[r2SCAN] KBeB3N4 (No. 1): volume = 13.5 A^3/atom
[r2SCAN] Li4Y3Ge4 (No. 71): hyperbolic bandwidth = 0.00 eV, C* value in CIELAB colour space = 1, lightness index L* = 73, a* (+ red, − green) = 1, colour coordinate b* = 0.00, plasma energy (minimum over polarisation directions) = 2.19 eV
[r2SCAN] BaH(BH4) (No. 160): maximum longitudinal piezoelectric stress coefficient e = 0.78 C/m2, largest longitudinal piezoelectric strain constant d33* = 78.7 pC/N, maximum piezoelectric voltage constant g33 over all directions = 538.5 mV m/N, largest shear piezoelectric strain coefficient in any orientation = 82.8 pC/N, hydrostatic piezoelectric coefficient dh = 30.5 pC/N, largest squared coupling factor for thickness-extensional (TE) vibration of a plate = 26.8 %
[r2SCAN+rVV10] β-SnSe: energy per unit area required to peel a layer from the bulk = 31.2 meV/Å²
[r2SCAN] LiMgF3 (No. 33): high-frequency dielectric constant = 1.98, frequency of the lowest-lying optical mode = 63 1/cm, frequency of the highest optical mode at the Γ point (LO–TO splitting included) = 648 1/cm, Pekar factor 1/ε∞ − 1/ε_0 = 0.421
[r2SCAN+U] LiZnCrF6 (P42nm) (remark: the magnetic order is undecided): magnetic moment per atom = 0.33 Bohr magnetons per atom
[DD-r2SCANH with spin-orbit coupling] CaZnSi2O6 clinopyroxene: DD-r2SCANH minimum direct gap minus fundamental gap = 0.20 eV
[r2SCAN] NaLi2 (No. 227): formation enthalpy = 0.04 eV per atom
[a calculation of effective masses (r2SCAN on HSE06's structure, without spin-orbit coupling)] Pb2MgO5 (No. 63): minimum eigenvalue of the hole effective-mass tensor = 0.72 m₀, maximum eigenvalue of the hole effective-mass tensor = 10.28 m₀, splitting between the top two valence bands at the VBM = 0.13 eV, minimum interband spacing to the next-higher band over near-edge electron states = 1.91 eV, smallest separation ΔE_min to the next band for near-edge hole states = 0.03 eV, direction-averaged effective mass of electrons or holes, whichever is heavier (r2SCAN) = 1.48 m₀
[r2SCAN+rVV10] KBi(IO3)4 (Pnc2): lowest zone-center optical phonon frequency = 39 1/cm, frequency of the highest optical mode at the Γ point (LO–TO splitting included) = 810 1/cm, smallest eigenvalue of the total (electronic + ionic) static dielectric tensor = 13.29
[HSE06, on the structure from r2SCAN+rVV10, of the electrons alone, at long wavelengths] Rb2BrCl5 (R-3m): HSE06-calculated refractive-index anisotropy Δn = 0.663, refractive index from the HSE06 hybrid functional = 1.809
[r2SCAN+rVV10] BaBrCl (F-43m): formation enthalpy = -2.76 eV per atom